Computed values

Nb3S4Se2 [P3m1] was studied in r2SCAN+D3(BJ) (remark: doubtful), where its c lattice constant equals 19.05 Å.
Mo2RuTi2 [I4/mmm] (uniaxially strained by +2.4% along [100]) was studied in DFT-r2SCAN, where its c lattice constant equals 15.61 Å, its crystallographic density D_x equals 8.371 g/cm^3, its mean NN distance equals 2.675 Å, its shortest center-to-vertex distance in the Ru coordination polyhedron equals 2.685 Å, its maximum first-shell bond length around ruthenium equals 2.685 Å and its average Poisson strain equals -0.514 %.
La4ZnCdAs8 [I-42m] (+0.5% uniaxial strain along [100]) was studied in DFT-r2SCAN, where its c lattice constant equals 21.39 Å, its crystallographic density D_x equals 6.389 g/cm^3, its mean NN distance equals 2.779 Å, its shortest center-to-vertex distance in the La coordination polyhedron equals 3.030 Å, its maximum first-shell bond length around lanthanum equals 3.470 Å and its average Poisson strain equals -0.134 %.
Si7C6Ge [R3m] (at 1 GPa) was studied in r2SCAN+rVV10 (remark: doubtful: the cell's symmetry or starting geometry may have kept it from a lower structure), where its c lattice constant equals 60.52 Å, its crystallographic density D_x equals 3.491 g/cm^3 and its volume strain ε_V equals -3.977 %.